First-principles data

r2SCAN run on osbornite (titanium mononitride), (110) surface, terminated by TiN over TiN finished: surface energy = 2.96 J/m^2
r2SCAN+rVV10 run on In₄Se₃S₂ in C2/m, (100) surface, terminated by In over Se finished: surface energy = 0.29 J/m^2
r2SCAN run on CaRhO3 in Cmcm, (011) surface, ending in 2 O over O finished: surface energy = 1.23 J/m^2
r2SCAN run on BaMnPF in P4/nmm, (102) surface, terminated by MnF over Ba finished: surface energy = 0.64 J/m^2